Simulation summary

formula; space group; case; functional; one-dimensional root-mean-square displacement of silver at 298 K from r2SCAN [Å]
KAgSe2; P4/mbm, tetragonal; element: Ag; r²SCAN+rVV10, harmonic; 0.131